[PBEsol] YPtAuIn intermetallic [F-43m], Ag-for-Au substitution, 1 in 8: density of states within about 0.4 eV of the Fermi level = 0.462 states/eV per atom
[AM05] MoAl5 intermetallic [P6_322]: density of states within about 0.4 eV of the Fermi level = 0.193 states/eV per atom
[PBEsol] Sc3RhGa2 intermetallic [P4/mmm], neutral Ga vacancy, 24-atom cell: density of states within about 0.4 eV of the Fermi level = 0.555 states/eV per atom
[HISS] Pt4S4Se3Te [Pm], neutral Pt vacancy (site 3 of 4), 24-atom cell: density of states within about 0.4 eV of the Fermi level = 0.116 states/eV per atom
[AM05] Pd7SeTe8 [Cm], far pair: density of states within about 0.4 eV of the Fermi level = 0.555 states/eV per atom
[HSE12s] Ti5Ge3 [P63/mcm]: density of states within about 0.4 eV of the Fermi level = 0.450 states/eV per atom
[HISS] TiMoS2Se2 [Pm]: density of states within about 0.4 eV of the Fermi level = 0.056 states/eV per atom
[HSE06] V8Rh intermetallic [I4/mmm], neutral Rh antisite on the vanadium site (next to 8 V), 27-atom cell: density of states within about 0.4 eV of the Fermi level = 0.702 states/eV per atom
[PBEsol] 3C-Ag, Pb on a lattice site, 1 in 27 (remark: doubtful): density of states within about 0.4 eV of the Fermi level = 0.283 states/eV per atom
[PBEsol] iridium silicide Ir2Si [Pnma], Au-for-Si substitution, 1 in 8: density of states within about 0.4 eV of the Fermi level = 0.553 states/eV per atom
[WC] rutile MnO2, Cr-for-Mn substitution, 1 in 8: density of states within about 0.4 eV of the Fermi level = 0.281 states/eV per atom, spin polarisation near the Fermi level = -19.32 %, net spin moment of the cell = 1.208 μB, largest spin moment on one atom = 2.484 μB
[HSE03] C3N3Nb2Zr4 [C2/m], Bi-for-Zr substitution, 1 in 12: density of states within about 0.4 eV of the Fermi level = 0.237 states/eV per atom
[PBEsol] TaNbW6 intermetallic [P4/mmm], neutral Ta vacancy, 32-atom cell: density of states within about 0.4 eV of the Fermi level = 0.551 states/eV per atom
[BLYP] MnPt5 intermetallic [C2/m] (remark: not the ground state): density of states within about 0.4 eV of the Fermi level = 1.115 states/eV per atom, spin polarisation near the Fermi level = 21.92 %, largest spin moment on one atom = 3.691 μB
[PBEsol] Zr6AuSn [Pm-3], Bi substituting for Sn, 1 in 4: density of states within about 0.4 eV of the Fermi level = 0.844 states/eV per atom
[HSE06] BaSnZnSb2 [Cc]: density of states within about 0.4 eV of the Fermi level = 0.098 states/eV per atom
[r2SCAN] cubic perovskite BaMoO3 [Pm-3m], Ge substituting for Mo, 25% Ge: density of states within about 0.4 eV of the Fermi level = 0.327 states/eV per atom
[PBEsol] MgZn2-type Ag2K: density of states within about 0.4 eV of the Fermi level = 0.264 states/eV per atom
[HSE12] CN2Nb2V [Pm], P-for-C substitution (site 1 of 2), 1 in 4: density of states within about 0.4 eV of the Fermi level = 0.290 states/eV per atom
[r2SCAN] titanium cobalt germanide TiCoGe [Pnma]: density of states within about 0.4 eV of the Fermi level = 0.704 states/eV per atom
[HSE06] magnesium lanthanum rhodium silicide MgLa2Rh4Si3 [P-4m2]: density of states within about 0.4 eV of the Fermi level = 0.461 states/eV per atom
[LDA] iridium magnesium cadmium silicide Ir8Mg5CdSi2 [Amm2]: density of states within about 0.4 eV of the Fermi level = 0.418 states/eV per atom
[HSE12] A15 Mo3Si [Pm-3n], Cu-for-Si substitution, 1 in 8: density of states within about 0.4 eV of the Fermi level = 0.346 states/eV per atom
[r²SCAN+rVV10] FeIr6Pt intermetallic [P4/mmm]: density of states within about 0.4 eV of the Fermi level = 1.014 states/eV per atom, spin polarisation near the Fermi level = 15.17 %, largest spin moment on one atom = 3.192 μB